First-principles data

perfluoropentacene [P2_1/c] (-3% biaxial strain in the (010) plane, other dimensions held) was studied in LDA, where its electron band mass equals 2.30 m₀. Within GGA-PBEsol, BaPbSn2O6 [Amm2] is found to have an electron band mass of 0.37 m₀. zirconium titanate [Pmmm] (+2.4% uniaxial strain along [010]) was studied in r²SCAN (remark: doubtful), where its electron band mass equals 1.12 m₀. Within r²SCAN, La2PbTiO6 [R3] is found to have an electron band mass of 3.57 m₀.